hexagonal AlAu$_{2}$Ta [P6$_{3}$/mmc, No. 194], in the ZrAu$_{2}$Al lattice by r2SCAN+SOC -> density of electronic states g(E) within roughly 0.2 eV on either side of the Fermi level 0.537 states/eV per atom
orthorhombic Al$_{6}$AsP$_{5}$ [C222, No. 21], external pressure of 2 GPa by r2SCAN -> average volume per atom 20 Å³ per atom
AuZn5 [P-62m] by PBEsol -> lowest zone-center optical phonon frequency (negative if imaginary) 87.02 cm⁻¹
tetragonal AgNi$_{2}$Zn [P4/mmm, No. 123], external pressure of 6 GPa by PET-OMat-S (machine-learned potential) -> average volume per atom 13 Å³ per atom